## Sr2SnBi2 (space group Cmc21, orthorhombic)
DFT-LDA results
volume: 33.8 Å³/atom

## Mg2ZrO4 (space group C2/m)
r2SCAN meta-GGA results
formation energy: -3.21 eV/atom